Computed values

crystal	method	remark	Allen-Feldman thermal conductivity at 100 K [W/m-K]	Allen-Feldman thermal conductivity at 150 K [W/m-K]	Allen-Feldman thermal conductivity at 200 K [W/m-K]	Allen-Feldman thermal conductivity at 250 K [W/m-K]	Allen-Feldman thermal conductivity at 400 K [W/m-K]	Allen-Feldman thermal conductivity at 500 K [W/m-K]
amorphous Ge24Se62Te14	r2SCAN+rVV10	a learned potential made the glass; this method failed its lab check; its conductivities tend to be low	0.116	0.122	0.126	0.127	0.129	0.130